[HSE06] interstitial O defect in the near-interface region of a SiO2/4H-SiC(1-100) stack, 1.8 Å into 4H-SiC from interface 2, configuration with 1 C + 1 Si neighbours in the +2 state and 3 Si neighbours in the -2 state (remark: one site in one model; one charge is only metastable; this method missed its lab check): ε_vert(+2 → +1) − E_VBM of 4H-SiC = 0.33 eV, E(q = +1, geometry of q = +2) − E(q = +1, relaxed geometry) = 0.80 eV, ΔQ = (Σ mi ΔR_i²)^½ between charge states +2 and +1 = 1.5 amu^½ Å